Simulation summary

Formula & Functional & Remark & Adatom–substrate atom exchange barrier [eV] \\
\hline
single Cu adatom on the Ta(110) surface whose outermost layer is one-quarter Ga & r2SCAN+rVV10 & not checked against measurements; the added element's arrangement is assumed & 0.779 \\
a single Ru adatom on one layer of pseudomorphic Co on Ru(0001) & r2SCAN+rVV10 & not checked against measurements; a lower site may have been missed; the adatom is metastable, as it's lower once it enters or rearranges the surface; it's partly embedded in the top layer; functionals disagree on its spin; the added element's arrangement is assumed & 0.654 \\
Cu adatom on a pseudomorphic monolayer of Pd on Cu(100) & RPBE & not checked against measurements; the adatom is partly embedded, or the surface buckles under it; probably depends on the cell's size; the added element's arrangement is assumed & 1.021 \\
isolated Mo adatom on Mo(110) with 0.25 ML of Sb substituted into the surface layer & RPBE & not checked against measurements; the added element's arrangement is assumed & 0.304 \\
a single Ag adatom on two layers of pseudomorphic Ag on W(110) & RPBE & not checked against measurements; a lower route may have been missed; the added element's arrangement is assumed & 0.523 \\
Ru/Nb(100) (single adatom) & r2SCAN+rVV10 & this method missed its lab check on barriers & 1.746 \\
a single Ir adatom on Ir(111) with Pb in a quarter of its top layer & r2SCAN+rVV10 & not checked against measurements; a lower site may have been missed; the adatom is metastable, as it's lower once it enters or rearranges the surface; it may sink or react before it hops; the program warned about an electronic state; the added element's arrangement is assumed & 0.559 \\